| crystal | system | theory | remark | ΔE for moving the solute from an interstitial site in bulk CuAl2 to the segregation site (negative = downhill) [eV] |
|---|---|---|---|---|
| interstitial B at the coincidence interface of Al-terminated θ-CuAl2(001) with two sheets of graphene | most stable interstitial site, one solute atom per 1.08 nm², matched at 3:20 surface cells, rotated by 15°, graphene strained by 3.5% and -0.4% | r2SCAN+rVV10 | not checked against measurements; an idealized interface, with no sites tried inside the graphene | -0.05 |